DFT results

1. wurtzite Al0.75Sc0.25N with O on 6.25% of the anion sites and compensating vacancies on 2.08% of the cation sites, (0001) film at -2% biaxial strain, one quasi-random Al35Sc12N45O3 cell, single domain: PBEsol (remark: not checked against measurements) elastic stiffness C11 316 GPa, elastic stiffness C12 158 GPa, elastic stiffness C13 123 GPa, elastic stiffness C33 276 GPa, elastic stiffness C44 81 GPa
2. the gas-phase ion-pair formation e⁻ + SiMe2(iBu) → SiMe2⁻ + iBu⁺ (rearranged) + e⁻: ωB97M-V//ωB97X-D3(BJ) (remark: not checked against measurements) thermochemical reaction threshold ΔE(0 K) 8.48 eV
3. undercoordinated C atom with three Si neighbours near the interface of 4H-SiC/SiO2 on the polar faces of the 4H-SiC, 0.8 Å into the 4H-SiC from interface 2, the C face, (000-1), of 4H-SiC against SiO2, total charge 0, reaction: C• + H2 → C-H + H: HISS (remark: one path at one site in one model; the products have a lower arrangement; the same calculation in HSE06 missed its lab check) EFS − E(DB⁰) − E(H2, gas) 0.38 eV
4. amorphous In-Ga-Zn oxide (In:Ga:Zn = 1:4:1), O atom (bonded to 1 In and 2 Ga; 3.24 Å from the defect) at an O vacancy (charge 0; the missing O was bonded to 1 In and 2 Ga; nearest metals Ga at 1.3 Å, Ga at 1.7 Å, In at 2.5 Å, Ga at 3.1 Å and Ga at 3.4 Å): r²SCAN (remark: not checked against measurements; a learned potential made the glass; with the core hole its sign may differ) initial-state contribution to the O 1s binding energy shift from the average over O atoms in the defect-free film 0.10 eV, initial-state O 1s core-level binding energy shift relative to the same atom in the defect-free structure 0.11 eV
5. monoclinic hafnia, Ag(Hf) center, μ_tot(q = +1) = 0 μB, μ_tot(q = 0) = 1 μB: HSE06 (remark: one charge is never the lowest (negative U); the carrier changes its orbital on the way; one vibration describes it poorly; from an extrapolated curve; such barriers missed their lab check, and real ones can be far lower) classical barrier for electron capture at charge state +1 (configuration-coordinate diagram) 0.05 eV
6. adatom of O on free-standing monolayer WS2 (2H) under 2% biaxial compression: r²SCAN+rVV10 + SOC (remark: such values missed their lab check) acceptor ionization energy (0/-) 2.11 eV, trap depth Ec − Et (0/-) -0.35 eV, CTL (0/-1) w.r.t. vacuum -3.54 eV
7. gas-phase reaction Zr(NMe2)3(Me-amd) → Zr(NMe2)2(Me-amd) + NMe2, Me-amd: N,N'-dimethylacetamidinato: ωB97M-V//PBE0-D3(BJ) (remark: not checked against measurements) bond dissociation enthalpy at 298 K 352.1 kJ mol⁻¹, reaction free energy at 298 K and 1 bar 293 kJ mol⁻¹, reaction free energy at 500 K and 1 bar 252 kJ mol⁻¹, reaction free energy at 700 K and 1 bar 213 kJ mol⁻¹
8. isolated neutral Mg–Ru diatomic system, lowest-lying state found, measured from the free-atom dissociation limit: scalar-relativistic MP2 (remark: not checked against measurements) pair potential V(r) at r = 2.4 Å -0.700 eV